At the vdW-DF-cx level, cubic BaTiO3 (under uniaxial strain of +1% in the [110] direction) shows a hole eff. mass (directional harmonic avg.) of 1.113 mₑ, an energy difference ΔE with respect to the unstrained lattice of 1.158 meV/atom and a tension-positive uniaxial stress of 2.953 GPa.
At the PBEsol level, CaMg5SnGeO2 in Amm2 shows an enthalpy of formation of -1.21 eV per atom.
According to PET-OMAD-S (machine-learned potential), ZrMoN2 in P-3m1 (-3% biaxial strain in the (0001) plane) has an energy difference ΔE with respect to the unstrained lattice of 32.53 meV/atom and a mean in-plane stress (negative in compression) of -17.24 GPa.
According to PBEsol, TiNbSi4 in F222 has a d_max from Nb to its first coordination shell of 2.791 Å.